Within rev-vdW-DF2, the Si-terminated CoSi₂(111) surface with one Si atom at 4.5 Å depth replaced by P is found to have a P height above the topmost atoms of the clean surface of -4.55 Å, an off-site displacement of P of 0.01 Å, a closest phosphorus–cobalt contact distance of 2.25 Å, a closest phosphorus–silicon contact distance of 2.71 Å, an atoms-in-molecules (AIM) charge of phosphorus of -0.29 e and a maximum atomic displacement d_max in the host of 0.06 Å.